DFT results

| Compound | Case | Theory | Remark | Smallest bonded Mo–Mo distance [Å] | Largest bond length d(Mo–Mo) [Å] | Interatomic distance of the Mo-O bond (substrate to adsorbate) [Å] | Mo–Mo bond length to the adsorbate [Å] |
|---|---|---|---|---|---|---|---|
| bare Mo(110) | surface Mo atom (bonded to 10 Mo, and to O and Mo of the adsorbate; level with the adsorbate-free surface's top heavy atom) beside intact adsorbed MoO2Cl2, coverage 0.89 per nm² | r2SCAN+rVV10 | partly dissociated, with a bond stretched by over 18%; at best metastable, as a reacted form is lower | 2.66 | 3.20 | 2.12 | 2.50 |